Computed values

[r²SCAN on r²SCAN+rVV10 geometries] unsupported (-111) nanosheet comprising 6 cationic layers of m-Hf0.5Zr0.5O2 (P21/c), Hf and Zr in alternate planes, 2×1 cell, bare, doped with 1 Si for Hf per 88 Å² cell, dopants in the second cation layer (remark: the same calculation in r2SCAN+rVV10 missed its lab check): silicon segregation energy ΔE_seg (zero at the film center, negative = more stable) = -0.017 eV per Si